Computed values

Within rev-vdW-DF2//r2SCAN+rVV10, NH3 adsorbed on a full inhibitor layer of (dimethylamino)trimethylsilane (bound by SiMe3(NMe2) + H* → SiC3H9* + C2H7N; 0.7 per nm²) on methylated a-SiO$_2$ (SiOCH model) with 2.8 Si-CH$_3$ and 1.4 OH per nm² (cell footprint 1.45 nm²) (remark: r2SCAN+rVV10 missed its lab check on layers' densities and losses; one patch of a glass that a learned potential made; the slab may have a lower form) is found to have an energy of molecular adsorption, with negative values meaning bound of -0.36 eV.
MoCl5 adsorbed on a full inhibitor layer of acetylacetone (enol) (bound by Hacac + OH* → C5H7O2* + H2O; 3.6 per nm²), less one molecule per cell, on a-Al$_2$O$_3$ slab with 7.2 surface OH per nm² (cell footprint 1.11 nm²) was studied in r2SCAN+rVV10 (remark: not checked against measurements; a better pose may have been missed; one patch of a glass that a learned potential made; the adsorbed precursor has a lower state, perhaps behind a barrier; the slab has a lower form), where its energy of molecular adsorption, with negative values meaning bound equals -0.75 eV.